At the r2SCAN meta-GGA level, S trapped at a vacancy of Si in MoSi2 (I4/mmm) (S next to 5 Mo and 9 Si) shows a closest S-Mo contact of 2.53 Å, a closest S-Si contact of 2.61 Å and a distance from S to the nearest ideal Si lattice site (vacant) of 0.06 Å.